orthorhombic Y3TaO7 (001) [Cmcm], Y2O3-terminated, with 2 O beneath, from the bulk band edges by DFT (r2SCAN) => conduction band minimum below the vacuum level 0.59 eV